Rh in R-3m by HSE06 => calculated band gap Eg 0.00 eV [expt.: Rh (Fm-3m): band gap 0 eV (a metal, no gap)]
ordered MoS0.5Te1.5 in Pmn21, #31, atomically thin sheet, 2-layer by evGW0@r2SCAN => calculated band gap Eg 1.27 eV
Pd5Mn in C2/m, #12 by r2SCAN+rVV10 (remark: not the ground state) => calculated band gap Eg 0.00 eV
TaCo5 in Cmmm, (100) surface, 5.3 Å film by r²SCAN => calculated band gap Eg 0.00 eV